We ran the bands' velocities (r2SCAN, with PBEsol's spin-orbit correction) on Ta4Ru in I4/m and found that its plasma energy in r2SCAN is 5.05 eV.
When delta-Pd2Al3 in P-3m1 is calculated with G0W0 from r2SCAN, the lifetime of electrons at 2 eV by G0W0 is 13.8 fs, the inelastic mean free path of electrons at 2 eV by G0W0 is 11.8 nm, the inelastic mean free path of electrons at 5 eV by G0W0 is 3.46 nm, the lifetime of holes at 2 eV by G0W0 is 10.2 fs and the inelastic mean free path of holes at 2 eV by G0W0 is 6.2 nm.
When tetragonal lithium mercury tin selenide Li2HgSnSe4 in I-42m, #121 is calculated with r2SCAN+rVV10, the formation energy is -0.79 eV per atom.
We ran r²SCAN on orthorhombic scandium silicide Sc2Si in Pnma, #62 and found that its largest atomic moment is 0.49 μB, its magnetisation is 0.35 T, its size of the spin polarisation at Fermi level is 13 % and its lead of parallel spins over the best other order is 27 meV per magnetic atom.
When Sm2Pd3Si5 in Ibam is calculated with r²SCAN (remark: 4f moments left out), the magnetic moment is 0.00 μB per atom.
When TiZn2Ge in P4/mmm is calculated with r²SCAN, the shear modulus is 70 GPa and the Young's modulus is 176 GPa.
We ran r²SCAN on orthorhombic yttrium magnesium oxide YMgO in Cmce, #64 and found that its magnetic moment is 0.00 μB per atom.
When tetragonal Ga2SiTe in I-42d, #122 is calculated with HSE, the computed least direct gap is 1.56 eV.
When Ti6Ge5 in Ibam is calculated with isotropic Eliashberg theory in r2SCAN, the superconducting temperature by isotropic Eliashberg theory is 7.6 K.
When monoclinic Ca2NiO6H6 in P21/c, #14 is calculated with r2SCAN+U, the computed least direct gap is 4.25 eV.
We ran strained cells' stresses (r2SCAN) on Tl2MgSiTe4 in I-42m and found that its longitudinal modulus, as AMSET was given it is 39 GPa.
When NaNdMo2O8 in I-4 is calculated with r²SCAN, the formation energy is -2.61 eV per atom.